DFT results

| compound | space group | observed | functional | remark | formation energy [eV per atom] |
|---|---|---|---|---|---|
| RuMnNb2 | Fm-3m | - | RPA@PBEsol | doubtful: it includes the strain energy of another functional's geometry | -0.17 |
| Na2YScTe4 | P2/m | - | PET-MAD-S 1.6+D3(BJ) (machine-learned potential) | - | -1.53 |
| SnPb4Se3Te2 | R3m | - | PET-OMAD-S (machine-learned potential) | - | -0.44 |
| Al2Cu3 | I4/mmm | Al2Cu3 (phase not stated): formation enthalpy = -26.2 kcal/mol (298 K) | r²SCAN+rVV10 | doubtful: it includes the strain energy of another functional's geometry | -0.22 |
| Sn3Se2I2 | C2/m | - | HSE | - | -0.49 |
| stibnite-type bismuth sulfide | - | formation enthalpy = -143 kJ/mol (298 K) | r²SCAN+D3(BJ) | - | -0.52 |
| Mg5CaAs4 | P-3m1 | - | r²SCAN | - | -0.95 |
| Sc2LaN | R-3m | - | r²SCAN | - | -0.97 |
| PtSn2Ti2S10 | P-3m1 | - | r²SCAN+rVV10 | - | -0.96 |
| TaHf3C | Pm-3m | - | RPA@r²SCAN | - | -0.22 |
| BiSr2LiO | P4/mmm | - | WC | doubtful: it includes the strain energy of another functional's geometry | -1.60 |
| Bi3YS4Se2 | Pm | - | rVV10 | - | -0.84 |